Computed values

Within PBEsol, MgBa2S2Br2 (I4/mmm, No. 139) is found to have a bulk modulus K of 40 GPa. Within EAM (force field), AuAg3Ta4Zr4 (I4mm, No. 107) (remark: doubtful: it relaxed to a cell whose proportions differ from the given one's by over 8%) is found to have a bulk modulus K of 133 GPa. Zn2Sc3Sr (P4/mmm, No. 123) was studied in PET-OMAD-S (machine-learned potential), where its bulk modulus K equals 45 GPa. SnCs2P2 (Ibam, No. 72) was studied in HSE06, where its bulk modulus K equals 18 GPa. Sr4AgAu3P2Sb2 (Imm2) was studied in PET-OMAD-S (machine-learned potential), where its bulk modulus K equals 58 GPa. CdAsP (C2, No. 5) was studied in PET-MAD-S 1.6 (machine-learned potential), where its bulk modulus K equals 42 GPa. IrRuSrSe6 (P312, No. 149) was studied in r2SCAN, where its bulk modulus K equals 67 GPa. Pb2In2STe4 (P-3m1) was studied in LDA, where its bulk modulus K equals 38 GPa. FeNbV2 (Fm-3m, No. 225) was studied in SevenNet-0 (machine-learned potential), where its bulk modulus K equals 209 GPa. Cs2PbBr4 (C2/m) was studied in PBEsol, where its bulk modulus K equals 16 GPa. Within MACE-MPA-0 (machine-learned potential), InRh2Co (Fm-3m, No. 225) is found to have a bulk modulus K of 175 GPa. Within LDA, AlSrF6 (Fm-3m, No. 225) is found to have a bulk modulus K of 61 GPa.